{"compound": "GaAs", "system": "sulfur–gallium defect pair (S_As–Ga_As), charge +1, spin 1, about Cs symmetry, nucleus: As with 4 Ga at 2.45 to 2.47 Å, 4.02 Å from the atom with the most spin, mean of 2 alike", "method": "DD-PBE0 on HSE06 geometries", "remark": "the ground state is unsure; the isotropic part lacks core polarization", "⁷⁵As isotropic hyperfine coupling constant a_iso [MHz]": 15.3, "axial hyperfine interaction parameter b for ⁷⁵As (where A∥ = a + 2b) [MHz]": 11.5}